- an O vacancy near the interface of amorphous La2O3 on amorphous SiO2, 1.8 Å into the amorphous La2O3 from interface 1: DFT-HSE06 (remark: one site in one model; the glass itself may hold the carrier; the defect moves or rebonds away from this site; a lower structure may be missing; this method missed its lab check) thermodynamic transition level ε(+2/0) relative to the valence band maximum of amorphous La2O3 4.35 eV